Computed values

Calculations on TlCa2SbTe4 [Cmmm] with derived from perturbation theory for the dielectric response (r2SCAN) yield an average Born effective charge of Sb of 7.67 e and a maximum refractive index n over all polarization directions of 4.29.
Calculations on orthorhombic LaTaO4 with r²SCAN yield a mass per unit volume of 7.76 g/cm3, a signed distance to the hull of all other phases (positive above) of -49 meV atom⁻¹ and a cohesion energy of 7.39 eV atom⁻¹.
Calculations on elpasolite Cs2LiCeCl6 with r2SCAN+rVV10 yield a ΔHf of -2.50 eV atom⁻¹.
Calculations on NaCuS (sodium copper sulfide) [P-6m2] with r2SCAN+rVV10 yield a ΔHf of -0.77 eV atom⁻¹.
With r²SCAN, we obtain for Li4(BH4)Cl3 [Cc] (remark: without LO-TO splitting) a highest phonon wavenumber at q = 0 (without LO–TO splitting) of 2480 cm⁻¹.
With r²SCAN, we obtain for Li6BeAlSi (lithium beryllium aluminum silicide) [P-6m2] a mass per unit volume of 1.36 g/cm3, a signed distance to the hull of all other phases (positive above) of 111 meV atom⁻¹, a cohesion energy of 2.47 eV atom⁻¹ and a N(EF) of 0.20 per eV per atom.
In experiments on HBO2 (I, cubic, P-43n), the density is 2.486 g/cm³. Calculations on HBO2 [C2] with r2SCAN+D4 yield a mass per unit volume of 2.66 g/cm3 and a signed distance to the hull of all other phases (positive above) of 42 meV atom⁻¹.
With r²SCAN, we obtain for ThIr3 intermetallic [Pm-3m] a minimum over directions of the r2SCAN phonon-limited resistivity ρ at 300 K of 8.51 μΩ-cm, a ratio of the largest to the smallest principal resistivity calculated with r2SCAN of 1, a ρph(77 K) from Ziman's formula with r2SCAN of 1.62 μΩ-cm, a r2SCAN relative temperature coefficient of the electron-phonon resistivity, d(ln ρ)/dT, at 300 K of 0.35 % per K, a Drude relaxation time at 300 K (r2SCAN) of 12.9 fs and a Drude plasma frequency calculated with r2SCAN of 6.67 eV.
Calculations on K4PtH6 (potassium platinum hydride) [R-3m] with r²SCAN yield a V/N of 25.9 A^3/atom.
With r2SCAN+rVV10, we obtain for LiIn2PS2 [P-4m2] a mass per unit volume of 3.92 g/cm3, a signed distance to the hull of all other phases (positive above) of 11 meV atom⁻¹ and a cohesion energy of 3.62 eV atom⁻¹.
With PBE, we obtain for AcAlSi [P-6m2] a V/N of 25.1 A^3/atom.
Calculations on NbSe2I2 [C2/m] (start: r²SCAN) with G0W0 from r2SCAN yield a G0W0-corrected r2SCAN minimum direct band gap of 2.06 eV and a direct QP gap minus fundamental QP gap (G_0W_0 from r2SCAN) of 0.05 eV.